Calculated properties

crystal & symmetry & system & functional & remark & result \\
\hline
bimolecular gas-phase exchange MoCl4 + SiH2I2 → MoCl3I + SiH2ClI & - & - & ωB97X-D3(BJ) & - & newly formed Mo–I bond distance in product 1 2.54 angstrom; Mo-I Mayer BO (bond formed, product 1) 1.26; net atomic charge of Mo in the first product by Hirshfeld partitioning 0.54 e; length of the newly formed Si–Cl bond in the second product 2.04 angstrom; Mayer bond order of the second product's new silicon–chlorine bond 1.18; q(Si) (Hirshfeld, second product) 0.30 e \\
gaseous AlMe2(SH) & - & name: dimethyl(sulfanyl)aluminium & ωB97M-V//ωB97X-D3(BJ) & - & positive-ion energy change on relaxing from the neutral's geometry -0.57 eV \\
Mo(CO)(NO)* dissociation into Mo(CO)* and NO* on Mo(321) & - & - & rev-vdW-DF2 & this method missed its lab check & energy barrier for the surface reaction from the adsorbed initial state 0.65 eV \\
gas-phase reaction P(OiPr)3 + H2O → P(OH)(OiPr)2 + iPrOH & - & - & ωB97M-V//PBE0-D3(BJ) & not checked against measurements; the barrier from the reactants' complex may be much higher & single-step enthalpy barrier at 298 K from separated reactants 160.4 kJ mol⁻¹; ΔG^‡ at 298 K, 1 bar for one step, referenced to isolated reactants 210 kJ mol⁻¹; ΔG^‡ at 500 K, 1 bar for one step, referenced to isolated reactants 244 kJ mol⁻¹; ΔG^‡ at 700 K, 1 bar for one step, referenced to isolated reactants 277 kJ mol⁻¹ \\
AlF3⁺ + AlF3⁻ ion-pair channel in electron collisions with gas-phase [AlF3]2 & - & - & PBE0-D3(BJ)//ωB97X-D3(BJ) & not checked against measurements & thermodynamic threshold (T = 0 K) 14.97 eV \\
amorphous HfO2 with 6.7 OH/nm² & - & reaction SiMe2(nBu)(NMe2) → SiMe2(nBu)* + NMe2* (SiMe2(nBu)(NMe2) = butyl(dimethylamino)dimethylsilane), 1.19 nm² cell, gas at 10 Pa & transition-state theory on rev-vdW-DF2//r2SCAN+rVV10 & this method missed its lab check on sticking probabilities; a lower path may exist; crowded by its periodic images; one patch of a glass that a learned potential made; with estimated vibrations & log10 k_fwd (k_fwd in s⁻¹, adsorbed reactant) at 250 °C -4.5 \\
clean Cu(111) & - & reaction phenol → OPh* + H* (by O-H scission), 0.88 nm² cell & r2SCAN+rVV10 & - & transition-state Bader charge of the reacting O atom -1.14 e; transition-state Bader charge of the reacting H atom 0.09 e \\
the third transition state in the aqueous cleavage of the B-O bond of B(OH)2-OSi(OH)3 (a cluster model of borosilicate glass) by H2F3⁻ & - & 3 further explicit waters, etchant at 1 mol/L, associative path; at this point: B-O breaks & B3LYP-D4/C-PCM & - & boron–oxygen separation along the bond to the leaving group 1.939 angstrom; magnitude of the unstable-mode frequency 188 cm⁻¹ \\
TiN/PdSi(010) interface with a thin melt-quenched TiN layer on MnP-type PdSi & - & layer of 44 atoms per nm², mean of 2 samples, 137 Å² surface cell & LAK + Boltzmann transport & the same calculation in r2SCAN missed its lab check on pure metals; a learned potential made the layer; so thin a layer can crystallize, which makes the result depend on the cell; a lower electronic state was found but not used & complement of the specularity parameter, 1 - p (0 for specular scattering) 0.902; direction-averaged (ρ − ρ_bulk)·d per surface of a thick film 20.43 μΩ cm nm; dρ/d(1/t) per surface in the thick-film limit, J ∥ [100] 15.44 μΩ cm nm; dρ/d(1/t) per surface in the thick-film limit, J ∥ [001] 25.43 μΩ cm nm \\
unrelaxed (coherent) Si0.75Ge0.25(001)-(2×1) layer with the in-plane lattice of Si, −1.0% strain, H-terminated surface & - & reaction Si2H6(g) + H* → SiH3* + SiH4(g) (exchange with a surface group; the molecule's Si atom gives one of its own H atoms to the leaving group, and takes the surface's) at a surface Si atom, 2.36 nm² cell & transition-state theory on r2SCAN+rVV10 & not checked against measurements; one random arrangement of the alloy & log10(k/s⁻¹) from the adsorbed state at 800 °C 4.0 \\
β-ZrF4 (100) surface & - & reaction Zr(CH3)3* + F* + CH4(g) → Zr(CH3)4* + HF(g) at a top Zr atom (originally bonded to 6 F), 1.54 nm² cell & RPBE//r2SCAN+rVV10 & not checked against measurements & reaction energy ΔE for taking up the ligand 3.15 eV \\
regular In–O bond near the a-Al2O3/bixbyite In2O3(001) interface & - & 0.6 Å into the bixbyite In2O3 from interface 2, total charge 0, reaction: In-O + H2 → In-H + H-O & RPBE & one path at one site in one model; the end is hardly a minimum; not checked against measurements & energy change from the isolated neutral site and gaseous H2 to the final state 2.46 eV \\
gas-phase abstraction Co(tmeda)Cl2 + CH3 → Co(tmeda)Cl + CH3Cl & - & tmeda: tetramethylethylenediamine & r2SCAN-D4//ωB97X-D3(BJ) & the same calculation in ωB97M-V missed its lab check on activation energies; the saddle lies below the separated products & 298 K activation enthalpy for the triplet channel measured from the separated-reactant asymptote 65.7 kJ mol⁻¹ \\
In-Ga-Zn oxide (amorphous, 1:2:1 metal atomic ratio) & - & O atom (neighbours Ga at 1.82 Å (which has 5 O), In at 2.11 Å (6 O), In at 2.16 Å (5 O)), defect-free, quenched sample 1, 1 eV broadening, energy scale calibrated to ZnO's measured peak & LAK with a full core hole on r2SCAN geometries & not checked against measurements; a learned potential made the glass & oxygen K-edge photoabsorption cross section at peak 1 of 4 0.85 Mb; O K-edge absorption cross section at the 2nd of 4 peaks 0.92 Mb; O K-edge XANES peak cross-section (peak 3 of 4) 0.60 Mb; photoabsorption cross-section σ at O K-edge peak 4 of 4 0.50 Mb \\
the gas-phase dissociative electron attachment e⁻ + RuCpMe(CO)2 → RuCp(CO)2 + CH3⁻ & - & - & PBE0-D3(BJ)//ωB97X-D3(BJ) & not checked against measurements & thermodynamic threshold (T = 0 K) 2.34 eV \\
TaNiTe2 & Pmna & r2SCAN structure, axes c < b < a & r2SCAN + spin-orbit coupling + Boltzmann transport with a constant mean free path & not checked against measurements; without dispersion, so weakly bound layers or chains may lie too far apart & transverse Lorentz-force magnetoresistance Δρ/ρ (mean over three axes, B × MFP = 100 T nm) 2.1 %; transverse Lorentz-force magnetoresistance Δρ/ρ (mean over three axes, B × MFP = 1000 T nm) 61 %; longitudinal orbital MR (three-axis average, field × mean free path = 100 T nm) 0.54 %; longitudinal orbital MR (three-axis average, field × mean free path = 1000 T nm) 13 % \\
Si(100)-(2×1) with the dangling bond of each dimer atom saturated by H & - & band of the wag of CH2 bonded to two C (one mode per cell) at the reacting site after the step Si-H* + Si(nPr)Cl3 → Si-Si(nPr)Cl2* + HCl, 1.2 nm² cell & DFT (PBEsol) & the product may have lower forms & harmonic frequency 1297 cm⁻¹ \\
the reaction acac* → CH3C(O)CHC(CH2)O* + H* on Si-terminated IrSi(011) (axes b < a < c) & - & acac: acetylacetonate & r2SCAN+rVV10//rev-vdW-DF2 & the same calculation in rev-vdW-DF2 missed its lab check & energy barrier for the surface reaction from the adsorbed initial state 0.50 eV \\
gas-phase dissociative ionization e⁻ + Bi(OMe)2 → Bi(OMe) + OCH3⁺ (rearranged) + 2 e⁻ & - & - & r2SCAN-D4//ωB97X-D3(BJ) & not checked against measurements & thermodynamic threshold (T = 0 K) 9.51 eV \\
WSi2 & I4/mmm & B trapped at a vacancy of Si, B next to 5 Si and 5 W, including the vacancy's formation, B taken from α-rhombohedral B, removed Si referred to the pure element & RPBE on rescaled r2SCAN geometries & not checked against measurements; vacancy energies converge slowly with the cell's size in this crystal & dissolution energy neglecting zero-point vibrations 1.38 eV \\
the gas-phase reaction Hf(CH3)2Cp2 + B(OH)(OSiH3)2 → Hf(OB(OSiH3)2)(CH3)2Cp + CpH & - & second reactant: a molecular model of boron's hydroxyl; surface modeled: silica & transition-state theory with Eckart tunneling on PW6B95-D3(BJ)//ωB97X-D3(BJ) & not checked against measurements; part of the path wasn't followed, so the barrier may be higher & log10 rate constant (cm3 molecule-1 s-1, 100 °C, high-P limit) -28.2; log10 rate constant (cm3 molecule-1 s-1, 200 °C, high-P limit) -25.7; log10 rate constant (cm3 molecule-1 s-1, 300 °C, high-P limit) -24.1; log10 rate constant (cm3 molecule-1 s-1, 400 °C, high-P limit) -22.9 \\
a-InGaZnO4 obtained at a quenching rate of 3 K ps⁻¹ & - & O atom (bonded to 3 In and 1 Ga at 1.95 to 2.34 Å), defect-free, quenched sample 7 & DFT (r2SCAN) & such values missed their lab check; a learned potential made the glass & ¹⁷O quadrupole coupling C_Q (eQV_zz/h) -2.72 MHz; asymmetry parameter of the nuclear quadrupole interaction 0.10 \\
HF-induced Ge–O bond rupture in the germanium model cluster GeH2(GeH3)–OH in aqueous media & - & 3 further explicit waters, etchant at 1 mol/L, associative path & ωB97M-V/SMD//B3LYP-D4 & this method missed its lab check & G_rel of the reactant complex (RC) at 25 °C, with the infinitely separated reactants set to zero 16.7 kJ mol⁻¹; ΔG_TS1 vs. isolated reactants (Ge–F bond making plus 4 H transfers, T = 25 °C) 65.6 kJ mol⁻¹; relative Gibbs energy of the intermediate adduct (25 °C, separated reactants taken as zero) 6.4 kJ mol⁻¹; G(product complex) − G(separated reactants) at 25 °C 5.4 kJ mol⁻¹ \\
gas-phase reaction ScCl3(NH3) → ScCl3 + NH3 & - & - & ωB97M-V//PBE0-D3(BJ) & not checked against measurements & bond dissociation enthalpy at 298 K 152.0 kJ mol⁻¹; free energy change ΔG for the reaction at 298 K, 1 bar 113 kJ mol⁻¹; free energy change ΔG for the reaction at 500 K, 1 bar 85 kJ mol⁻¹; free energy change ΔG for the reaction at 700 K, 1 bar 58 kJ mol⁻¹ \\
gas-phase dissociative electron attachment e⁻ + Me-amd → CH3NC(CH3)N⁻ + CH3 & - & parent molecule: the neutral radical of the N,N'-dimethylacetamidinato ligand & r2SCAN-D4//ωB97X-D3(BJ) & not checked against measurements & thermodynamic threshold (T = 0 K) 1.20 eV \\
m-Hf0.5Zr0.5O2 (010) slab in vacuum (P21/c, 3 cation layers) & - & Hf and Zr in alternate planes, bare & one-shot HSE06 on r2SCAN+rVV10 orbitals and geometries & not checked against measurements; it may have no barrier to the lower form; only metastable; the k-mesh can miss a band edge & ionization energy of the surface with the higher vacuum level 8.41 eV; IP (surface with the lower vacuum level) 8.05 eV; E_EA on the high-vacuum-level side of the film 3.14 eV; electron affinity relative to the lower of the film's two vacuum levels 2.78 eV; calculated energy band gap (counting any surface states) 5.27 eV \\
clean Ru(0001) & - & reaction SiH3(NiPr2) → SiH2(NiPr2)* + H* (SiH3(NiPr2) = (diisopropylamino)silane) at a full inhibitor layer of aniline (bound by aniline → C6H6N* + ½ H2; 1.9 per nm²), 1.57 nm² cell, gas at 10 Pa & transition-state theory on r2SCAN+rVV10 & not checked against measurements; assumes that the H is carried off; with estimated vibrations & log10 of net reaction events per site per second at 150 °C, disregarding competing reactions 4.3; log10 of net reaction events per site per second at 250 °C, disregarding competing reactions 4.3; log10 of net reaction events per site per second at 350 °C, disregarding competing reactions 4.3 \\
gas-phase bond fission of ClNO2 yielding ClNO + O & - & - & B2GP-PLYP-D3(BJ)//ωB97X-D3(BJ) & not checked against measurements & dissociation energy at 0 K 2.96 eV \\
In-Ga-Zn oxide (amorphous, 2:1:3 metal atomic ratio) & - & Ga atom (with a share of the trapped electrons; neighbours O at 1.85, 1.93 and 1.98 Å; nearest metal Ga at 2.41 Å; 4.66 Å from the defect) at interstitial H (charge -1; as a hydroxyl; nearest metals Ga at 2.4 Å, Zn at 2.5 Å, Zn at 2.5 Å, In at 2.5 Å and Zn at 2.6 Å) & LAK ΔSCF on r2SCAN geometries & not checked against measurements; a learned potential made the glass; it may ionize in a larger cell; metals trap two of the electrons, and in HSE06 such forms are almost never as stable as charge +1; includes a lasting rearrangement of the glass; without the cell's charged background, about 0.2 eV higher per unit of positive charge & Ga 2p chemical shift in binding energy, referenced to the average of all Ga sites in the defect-free film -0.79 eV \\
the gas-phase dissociative ionization e⁻ + InMeI2 → InI2 + CH3⁺ + 2 e⁻ & - & - & B2GP-PLYP-D3(BJ)//ωB97X-D3(BJ) & not checked against measurements & thermodynamic threshold (T = 0 K) 12.19 eV \\
clean TiN(100) & - & reaction phenol → C6H5O* + H* (by C-H scission, on the surface's metal atoms), 1.16 nm² cell, gas at 10 Pa & transition-state theory on r2SCAN+rVV10 & this method missed its lab check on sticking probabilities; with estimated vibrations & activation energy of the reaction from the adsorbed state, from the local Arrhenius slope at 250 °C 1.35 eV; log₁₀ of the Arrhenius prefactor for the surface reaction starting from the adsorbed state, in s⁻¹, at 250 °C 12.6; log10 k_fwd (k_fwd in s⁻¹, adsorbed reactant) at 250 °C -0.5; log10 of the rate constant of the reverse reaction in s⁻¹ at 250 °C 5.7; lg of the reactive collision probability at the surface at 250 °C -7.8 \\
gaseous dichlorobis(cyclopentadienyl)zirconium (ZrCp2Cl2) & - & Cl atom (bonded to Zr; one of 2 alike), isolated molecule & r2SCAN ΔSCF on r2SCAN+rVV10 geometries & its lab check passed, but lacked some of these elements & Cl 2p3/2 BE (vs. E_vac, one-point calibration to experiment) 204.10 eV; Cl 2p3/2 binding energy shift relative to Cl bonded to H in gas-phase HCl -3.29 eV; initial-state contribution to the chlorine 2p3/2 chemical shift from chlorine bonded to hydrogen in HCl vapour -1.53 eV; core-hole screening part of the Cl 2p3/2 CLS relative to Cl bonded to H in an isolated HCl molecule -1.76 eV \\